| compound | space group | functional | result |
|---|---|---|---|
| Ti4As4TeSe3 | C2 | PET-MAD-S 1.6 (machine-learned potential) | G_Hill 60.89 GPa; Hill Young's modulus EH 149.9 GPa; largest normal-mode wavenumber at the simulation cell's Brillouin-zone center 306.9 cm-1; E_mix (ref. TiAsTe and TiAsSe, both Immm) 11.56 meV per atom; Poisson's ratio (Hill) 0.231; aggregate compressional wave velocity VP 5.257 km/s |
| Mg2Cd3ZnO6 | C2 | PBEsol0 | G_Hill 24.56 GPa; Hill Young's modulus EH 68.08 GPa; largest normal-mode wavenumber at the simulation cell's Brillouin-zone center 652.8 cm-1; E_mix (ref. Mg5ZnO6 and Cd5ZnO6, both P-4m2) 2.980 meV per atom; Poisson's ratio (Hill) 0.386; aggregate compressional wave velocity VP 5.375 km/s |
| Zn2SnSiBiAs3 | P1 | SevenNet-l3i5 (machine-learned potential) | G_Hill 15.40 GPa; Hill Young's modulus EH 41.74 GPa; Poisson's ratio (Hill) 0.355; aggregate compressional wave velocity VP 3.514 km/s; transverse elastic wave velocity in the polycrystal 1.664 km/s; θD^el 186.8 K |
| SrMg2In | F-43m | PET-OMAD-S (machine-learned potential) | G_Hill 15.83 GPa; Hill Young's modulus EH 40.80 GPa; C11 44.39 GPa; C12 26.01 GPa; C44 22.79 GPa; Poisson's ratio (Hill) 0.288 |